Simulation summary

crystal  symmetry  system  theory  remark  result
CaZnC4  P6/mmm  -  r2SCAN+rVV10  -  G-modulus 69 GPa; E-modulus 169 GPa
K2Ba5F12  P1  -  HSE  -  calculated bandgap 7.9 eV
silver ditungstate (Ag2W2O7)  P-1, No. 2  -  r²SCAN  -  bulk modulus K 66 GPa
2H-molybdenum diselenide (0001) surface  P6_3/mmc, No. 194  -  r²SCAN  -  IP 5.4 eV
MnFe3Al  P2_1/c, No. 14  -  r²SCAN  -  site magnetic moment (max.) 3.32 Bohr magnetons; saturation magnetization 2.01 T; absolute DOS spin polarization at EF 29 %; energy gain of the FM state over the most stable alternative spin configuration 70 meV per magnetic atom
Be2GeSiAs4  Pc, No. 7  -  r2SCAN+rVV10  -  calculated bandgap 0.9 eV
HgZn2Si3As6  Pna21  (310) surface  r²SCAN  -  surface energy per unit area 0.6 J m⁻²
Sr10GaGe5  I422  (102) surface  r²SCAN  -  surface energy per unit area 0.6 J m⁻²
gold(I) iodide (AuI)  P3_221, No. 154  -  HSE06+D3  -  net spin moment 0.0 μ_B/atom
Nb2Se3  P2_1/m, No. 11  -  r²SCAN  -  bulk modulus K 71 GPa
AgBi2TaTe2O10  P-1, No. 2  -  HSE  -  cell volume per atom 17 Å3/atom
Li(AsF5)15(BF4)  P3m1  -  HSE  -  calculated bandgap 5.5 eV
Nd5NSe4 (101) surface  C2/m, No. 12  -  r²SCAN  -  surface energy per unit area 0.7 J m⁻²
K2Pb2O3  I213  (301) surface  r²SCAN  may be polar  surface energy per unit area 0.5 J m⁻²
KTlLa2Se4  P2/m, No. 10  -  an optimally tuned hybrid (PBE-based)  -  tuned fraction of short-range exact exchange 32.3 %; quadratic spread of the Wannier function used to tune the functional 3.84 Å²
MoNi20Zn2B6 (111) surface  Fm-3m, No. 225  -  r²SCAN  -  H2O adsorption energy ΔE_ads in the molecular state from r2SCAN -0.74 eV